Simulation summary

| crystal | symmetry | method | Hill shear modulus [GPa] | Young's modulus (Voigt–Reuss–Hill average) [GPa] | elastic constant C11 [GPa] | elastic constant C12 [GPa] | elastic constant C44 [GPa] |
|---|---|---|---|---|---|---|---|
| Ta6PbSn | Pm-3 | PET-OMAD-S (machine-learned potential) | 52.68 | 143.8 | 312.6 | 108.6 | 32.73 |